compound; space group; case; lab value; functional; remark; result
Hf2ZrS4Se2; Cm; atomically thin sheet, 2-layer stack; -; MGGAC; doubtful; ionization potential 6.59 eV
GaAlBAs3; Pm; -; -; PBEsol; -; energy of formation -0.12 eV per atom
Sc2Rh6B; Fm-3m; (111) surface, 13.7-Å-thick slab; -; PBEsol; -; density of states within about 0.2 eV of the Fermi level 0.867 states/eV per atom
Ca2Cu3Zn; P63/mmc; (10-10) surface, 13.8-Å-thick slab; -; WC; -; work function 1.59 eV
Ni5Al3; Cmmm; Zn dopant on a Ni site (next to 4 Al and 8 Ni), substitution level 1/20; -; PBEsol; -; substitution energy 0.38 eV
CsZnAs; C2/m; (010) surface, 6.3-Å-thick slab; -; r2SCAN; -; electron affinity 2.56 eV
In2Te; Cmcm; -; In2Te (phase not stated): formation enthalpy -19.1 kcal/mol (298 K); HSE06; doubtful: it includes the strain energy of another functional's geometry; energy of formation -0.22 eV per atom
trirutile Ta2VO6; -; Bi dopant on a Ta site, substitution level 1/8; -; HSE06; not the ground state; substitution energy 5.77 eV
double perovskite Sr2AlNbO6; -; Ge dopant on an Al site, substitution level 1/4; -; r2SCAN+D3(BJ); -; "calculated widest gap near the Fermi level 3.494 eV; calculated gap between filled and empty levels 0.000 eV"
Rb2Se5; C2/m; (010) surface, 21.2-Å-thick slab; -; PBEsol; -; electron affinity 3.71 eV
RhCoZnAl; F-43m; (110) surface, 6.2-Å-thick slab; -; HSE12s; -; net moment 0.45 μB per atom
Cs2HfBr4ClI; I4mm; -; -; PET-OMat-S+D3(BJ) (machine-learned potential); -; "elastic constant C44 7.90 GPa; highest zone-centre vibration of the computed cell 284.6 cm⁻¹; energy of mixing from Cs2HfBr5I and Cs2HfCl5I in the I4mm structure 2.143 meV/atom; Poisson's ratio (Hill average) 0.280; longitudinal speed of sound in a polycrystal 2.041 km/s; transverse speed of sound in a polycrystal 1.129 km/s"
Pd8Al7Ir; P1; middle pair; -; r2SCAN; doubtful: the average over energy may be far from the value at the Fermi level itself, and can even change the other way; density of states within about 0.4 eV of the Fermi level 0.370 states/eV per atom
SrCdAsI; R-3m; -; -; OFR2; -; mean electron mass 0.14 electron masses
Y8CoAgAu; Cm; -; -; vdW-DF2; -; density of states within about 0.4 eV of the Fermi level 1.012 states/eV per atom
BaMgO2; P4/nmm; -; -; PBEsol; -; lowest optical phonon at the zone centre (negative if imaginary) 80.34 cm⁻¹